Within r²SCAN, monoclinic Ge4IrRh3 (Pm) is found to have a bulk modulus B_0 of 172 GPa.

triclinic C14H14N12O6Zn (P-1) was studied in r2SCAN+rVV10, where its shear modulus equals 7.8 GPa, its Young's modulus (Y) equals 20.6 GPa, its Poisson's ratio ν equals 0.32, its mass density equals 1.90 g cm⁻³, its bulk modulus of elasticity equals 15.3 GPa and its universal anisotropy equals 4.7.